| Crystal | Case | Functional | Remark | Result |
|---|---|---|---|---|
| α-cristobalite SiO2(101) with 2.4 OSiMe3 and 2.4 OH per nm² | Cl atom (bonded to Si; accepting an H bond from O; one of 2 alike) of intact adsorbed SiCl2, coverage 0.61 per nm² | r2SCAN on r2SCAN+rVV10 geometries | one of several forms of this termination; at best metastable, as a reacted form is lower | atoms-in-molecules (AIM) charge on Cl in the ground state -0.76 e; Bader charge on core-ionised Cl, counting the hole's positive charge -0.01 e; extra electrons in the adsorbate's Bader volumes with the core hole relative to the ground state (overestimate of charge transfer) 0.14 |
| beta-silicon carbide | Ag-on-Si substitution (Ag_Si), 3C polytype, charge -2, spin 1/2, about C3v symmetry, nucleus: Ag with 4 C at 2.15 to 2.16 Å, part of the defect, 2.16 Å from the atom with the most spin | DFT-HSE06 | transition-metal guests' couplings missed their lab check; the orbital term is left out, and may be large | b(¹⁰⁷Ag) (A∥ = a + 2b) -23.6 MHz |